DFT results

We ran BLYP on a neutral interstitial B atom ($\mathrm{B_{i}}$) in trigonal Ba$_{3}$Ti$_{2}$InO$_{9}$ [P-3m1] (30-atom supercell) (remark: doubtful: the smearing may have much effect on the result) and found that its electron spin polarization in an energy window around E$_{F}$ is 13.70 %, its total spin magnetic moment of the cell is 0.930 μB and its max. atomic spin moment m$_{s}$ is 0.537 μB.

We ran r²SCAN on a free-standing 2D crystal of monoclinic MnNiS$_{4}$ [C2/m] (2L) (remark: doubtful) and found that its electron spin polarization in an energy window around E$_{F}$ is 5.03 %.

When cubic Pt$_{4}$In$_{7}$Fe [Fd-3m] (two widely spaced dopants) is calculated with TM (remark: doubtful), the electron spin polarization in an energy window around E$_{F}$ is -26.89 %.

We ran vdW-DF2 on the (11-20) facet of rhombohedral Co$_{3}$PtCu$_{3}$ [R3m] (film 5.1 angstroms in thickness) (remark: doubtful) and found that its electron spin polarization in an energy window around E$_{F}$ is -63.86 %.

When tetragonal Nb$_{3}$WCo$_{2}$ [P4/mmm] is calculated with optB88-vdW (remark: doubtful: the result may owe much to the strain of another method's geometry), the electron spin polarization in an energy window around E$_{F}$ is 10.37 % and the max. atomic spin moment m$_{s}$ is 1.262 μB.

When a Co-for-Au substitution ($\mathrm{Co_{Au}}$) in cubic AuCr$_{4}$GaS$_{8}$ [F-43m] (1 of 4 replaced) is calculated with r²SCAN (remark: not the ground state; doubtful), the electron spin polarization in an energy window around E$_{F}$ is -27.07 %.

We ran r²SCAN on a Fe-for-Ti substitution ($\mathrm{Fe_{Ti}}$) in L12 TiPt$_{3}$ [Pm-3m] (1 of 8 replaced) and found that its electron spin polarization in an energy window around E$_{F}$ is -18.85 %, its total spin magnetic moment of the cell is 4.647 μB and its max. atomic spin moment m$_{s}$ is 3.619 μB.

We ran HSE06 on a substitutional Cr impurity ($\mathrm{Cr_{Sn}}$) in alpha-Sn (1 of 32 replaced) (remark: doubtful) and found that its electron spin polarization in an energy window around E$_{F}$ is 27.80 % and its total spin magnetic moment of the cell is 3.046 μB.

When the (110) surface of FeNiZn2 [P4/mmm] (3.7 Å film) is calculated with r2SCAN+rVV10 (remark: doubtful), the electron spin polarization in an energy window around E$_{F}$ is -21.10 %.

When the neutral H vacancy ($\mathrm{V_{H}}$) (12-fold site) in hexagonal GdH$_{3}$ [P-3c1] (24-atom supercell) is calculated with HSE06 (remark: doubtful), the electron spin polarization in an energy window around E$_{F}$ is 84.41 %.

We ran PBEsol on the (11-20) facet of rhombohedral CsPrS$_{2}$ [R-3m] (film 8.4 angstroms in thickness) and found that its electron spin polarization in an energy window around E$_{F}$ is 100 % and its max. atomic spin moment m$_{s}$ is 1.978 μB.

We ran r²SCAN on a Bi-for-Cu substitution ($\mathrm{Bi_{Cu}}$) in tetragonal Cu$_{6}$MnO$_{8}$ [I4/mmm] (1 of 12 replaced) (remark: doubtful: the cells may be in different spin or electronic states, so their differences needn't come from the stated change) and found that its electron spin polarization in an energy window around E$_{F}$ is 23.77 % and its total spin magnetic moment of the cell is 13.94 μB.

When the (11-20) facet of rhombohedral VSnO$_{2}$ [R-3m] (film 7.6 angstroms in thickness) is calculated with HSE06 (remark: doubtful), the electron spin polarization in an energy window around E$_{F}$ is 58.13 %.

We ran rVV10 on a free-standing 2D crystal of rhombohedral RhMn$_{3}$Te$_{8}$ [R-3m] (1L nanosheet) (remark: doubtful) and found that its electron spin polarization in an energy window around E$_{F}$ is -11.91 %.

We ran PBEsol on the (0001) facet of trigonal MnPt$_{2}$Ni$_{9}$ [P-3m1] (film 6.2 angstroms in thickness) (remark: doubtful) and found that its electron spin polarization in an energy window around E$_{F}$ is -57.07 %.

When the (001) facet of tetragonal Gd$_{2}$CoAl$_{4}$Ge$_{2}$ [I4/mmm] (film 9.7 angstroms in thickness) is calculated with r²SCAN (remark: doubtful), the electron spin polarization in an energy window around E$_{F}$ is 58.50 %.